Computed values

alpha-quartz SiO$_2$ in P3$_2$21, H in an interstitial position neighboring Hf incorporated on the Si sublattice, net charge +1 e by DFT-r2SCAN -> Bader charge on a single O atom at 3.1 Å from the defect centre -1.61 e, average Bader charge of 3 O atoms 3.4 Å from the defect center -1.62 e, Bader charge on a single Si atom at 3.6 Å from the defect centre 3.22 e, Bader charge on a single O atom at 3.6 Å from the defect centre -1.62 e, average Bader charge of 2 Si atoms 3.9 Å from the defect center 3.23 e, Bader charge on a single Si atom at 4.1 Å from the defect centre 3.22 e
hydroxylated ($\bar{1}$11) surface of monoclinic HfO$_2$ with 2.3 terminal and 2.3 bridging OH groups per nm², surface O atom (bonded to H and 2 Hf, and to Hf of the adsorbate; 0.5 Å below the adsorbate-free surface's top heavy atom) beside reacted HfBr4 (split into Br3Hf (on Hf and O) and Br (on Hf)), coverage = 0.76/nm2 by r²SCAN on r²SCAN+rVV10 geometries (remark: other products may be lower) -> ground-state QTAIM charge of O -1.34 e, q$_{Bader}$(O) with the core hole (hole charge included) -0.85 e
sapphire (Al$_2$O$_3$), Au in an interstitial position, charge +1, atom: O with 3 Al at 1.77 to 1.87 Å, 1 Au at 2.03 Å and 1 O at 2.29 Å, 2.0 Å from the defect by DFT-r2SCAN -> O Bader charge q (ground state) -1.51 e, Bader charge difference Δq of O (defective minus pristine crystal) 0.16 e